First-principles data

BaVS₃ (barium vanadium sulfide) [C222₁, no. 20], (110) facet, slab thickness = 22.9 Å by DFT-PBEsol => surface energy per unit area 0.3 J m-2
Pd2AgCu3 [P4/mmm], (101) surface, 11.4 Å film by PET-OMat-S (machine-learned potential) => surface energy per unit area 1.5 J m-2